Computed values

Calculations on an ordered monolayer of the amine C10H6F17N (R-NH2 → RNH2*, R = 1H,1H,2H,2H-perfluorodecyl) on W(110) (clean surface) (areal density 2.83 nm⁻², 1-molecule supercell) with r²SCAN+rVV10 on rev-vdW-DF2 geometries (remark: not checked against measurements) yield a SAM formation energy per molecule vs the unfunctionalized surface and gas-phase precursor (negative if exothermic) of -2.25 eV and a substrate work function before coating of 5.03 eV.
With r²SCAN, we obtain for CrB-type calcium monosilicide (No. 63) (structure optimized with r2SCAN, axes chosen so that b > a > c) an average Fermi velocity of 4.67 ×10⁵ m/s.
Calculations on wurtzite GaN with 33.3% Sb on the cation sublattice (0 GPa, Ga32Sb16N48 quasirandom supercell, single configuration, one polar domain) with LDA (remark: the same calculation in r2SCAN+rVV10 missed its lab check) yield a 31 component of the piezoelectric strain tensor d of -0.9 pm/V and a 15 component of the piezoelectric strain tensor d of -0.5 pm/V.
With HSE, we obtain for lithium strontium germanide (LiSr2Ge3) (No. 58) (structure optimized with r2SCAN, axes chosen so that b > a > c) an areal ballistic conductance for transport normal to the (001) plane of 0.266 ×10¹⁵ S/m², an areal ballistic conductance for transport normal to the (100) plane of 0.107 ×10¹⁵ S/m², an areal ballistic conductance for transport normal to the (010) plane of 0.0282 ×10¹⁵ S/m², an areal ballistic conductance for transport normal to the (110) plane of 0.0797 ×10¹⁵ S/m², an areal ballistic conductance for transport normal to the (101) plane of 0.251 ×10¹⁵ S/m² and an areal ballistic conductance for transport normal to the (011) plane of 0.248 ×10¹⁵ S/m².
Calculations on thermal ALD of TiSi2 on Si-terminated C54-TiSi2(111) from Ti(CH3)Cl3, then SiH2Cl2 (doses: 10 Pa for 2 s then 100 Pa for 10 s, with 5 s purges) with a mean-field microkinetic model on rev-vdW-DF2 (worse than guessing on published processes) (remark: this model missed its lab check; the model has no sink for the precursor's carbon, so any that stays limits growth; saturation is unsure, as dense layers rebuild the surface; no growth of TiSi2, with solid C favoured; that may be false, as this functional puts deposition too far uphill) yield a net GPC (Si, 400 °C) of 0.00 atoms/nm² and a net GPC (Ti, 400 °C) of 0.00 atoms/nm².
Calculations on NCO⁻ formation from PH2(NCO) by gas-phase DEA with loss of neutral PH2 with ωB97M-V//ωB97X-D3(BJ) (remark: not checked against measurements) yield a 0 K thermochemical threshold energy of 0.11 eV.
With scalar-relativistic LDA, we obtain for an isolated neutral Se–Mo atom pair (b = 0 trajectory on the lowest electronic state found, as a function of relative translational energy) (remark: not checked against measurements) a turning-point distance for a collision energy of 1 eV of 1.729 Å, a turning-point distance for a collision energy of 3 eV of 1.676 Å, a turning-point distance for a collision energy of 10 eV of 1.551 Å, a turning-point distance for a collision energy of 30 eV of 1.370 Å, a turning-point distance for a collision energy of 100 eV of 1.114 Å and a turning-point distance for a collision energy of 300 eV of 0.867 Å.
With ωB97X-D3(BJ), we obtain for gaseous BMe2(NSi2H6)⁺ (doublet, cation of: (disilylamino)dimethylborane) a B partial atomic charge (Hirshfeld) of 0.25 e, a Hirshfeld charge on each CH3 ligand of 0.08 e, a Hirshfeld charge on the disilylamido ligand of 0.60 e, a Hirshfeld spin density on B of 0.04, a Hirshfeld fragment spin population per methyl ligand of 0.08 and a Hirshfeld spin population on the disilylamido ligand of 0.80.
Calculations on lithium metatantalate (No. 161) (LiNbO3 structure, strained along the (10-10) normal, in-plane lattice vectors fixed) with GGA-PBEsol (remark: not checked against measurements) yield a theoretical strength in uniaxial strain, taken at the first true-stress peak of 12.6 GPa and an ε_eng at peak tensile stress of 8.2 %.
Calculations on the reaction aniline → NHPh* + H* (by N-H scission, opening one of the surface's Si-O bonds) on low-cristobalite SiO2(101) carrying 4.9 surface-bound OCH3 species per nm² (surface cell area 1.63 nm², p = 10 Pa) with transition-state theory on r²SCAN+rVV10 (remark: this method missed its lab check on sticking probabilities; the product can fall back, so it assumes a further step that takes 1 s; with estimated vibrations) yield a log10 of the net rate per site in s⁻¹ at 150 °C, for this reaction in the absence of competing ones of -25.2, a log10 of the net rate per site in s⁻¹ at 250 °C, for this reaction in the absence of competing ones of -23.4, a log10 of the net rate per site in s⁻¹ at 350 °C, for this reaction in the absence of competing ones of -22.1 and a log10 of the net rate per site in s⁻¹ at 450 °C, for this reaction in the absence of competing ones of -21.1.
Calculations on the gas-phase reaction ZnH(nPr) → Zn + C3H8 with CCSD(T)//PBE0-D3(BJ) (remark: not checked against measurements) yield a reaction enthalpy at 298 K of -32.0 kJ mol⁻¹.
Calculations on the H-transfer step from adsorbed C2H6 to the Mo(321) surface, C2H6* → C2H5* + H* with harmonic transition-state theory on RPBE//rev-vdW-DF2 yield a log10(k_rev/s⁻¹) at 300 °C, per site at unit coverages of 0.6 and a log10 of the reaction probability per incident gas molecule at 300 °C of -9.2.